Computed values

Within GGA-PBEsol, a sulfur substitutional on fluorine (SF) (site 2 of 3) in F5Pd2 (P-1) (1 in every 20 substituted) is found to have an a of 5.033 Å, a b of 5.937 Å, a c-axis length of 7.054 Å, an avg. dopant–NN distance (2 neighbors) of 2.154 Å and a ΔV_atom/V_atom of 1.297 %. The (010) face of Al4CuPdY2 (Amm2) (t_film = 8.5 Å) was studied in PET-OMAD-S (machine-learned potential), where its surface energy equals 1.5 J/m^2. Cr substituting for Mo (next to 6 Se) in a sheet of NbMo2Se4Te2 (1 in 6) was studied in GGA-PBEsol (remark: doubtful: the cells may differ in a second way, such as a distortion that only some of them made, so their differences needn't come from the stated change), where its near-Fermi-level density of states (DOS, window half-width ≈ 0.4 eV) equals 0.459 states/eV per atom. Within GGA-PBEsol, CuNiO2 (C2/m) is found to have a net magnetization of 0.2 μ_B/atom. Within LDA, AgAl3Mn2 (P4/mmm) is found to have a near-Fermi-level density of states (DOS, window half-width ≈ 0.4 eV) of 0.471 states/eV per atom, a spin polarization ratio near the Fermi energy of -23.34 % and a largest local magnetic moment (spin contribution) of 2.593 μ_B. Within HSE06, neutral antisite arsenic on the aluminum sublattice (AsAl) (site 1 of 2) in Al4As7Ga3 (Imm2) (supercell of 28 atoms) is found to have a calculated maximum gap around the Fermi energy of 0.671 eV and a calculated energy gap between occupied and unoccupied states of 0.671 eV. Within HSE06, O substituting for N in Sr2RhPtN (P4/mmm) (1 in 6) is found to have a substitutional energy of -2.6 eV. TiIrO4 (I41md) was studied in HSE06, where its calculated E_gap equals 0.0 eV.